Calculated properties

With hybrid DFT (HSE06), we obtain for Pb3 S1 Se3 Zn1 (Cm, no. 8) an average nearest-neighbor distance at the 6-coordinate Zn site of 2.894 Å. Calculations on Al1 Pd3 (Cmmm, no. 65) with DFT (r2SCAN) (remark: doubtful) yield an average v_F of 4.232 10⁵ m/s.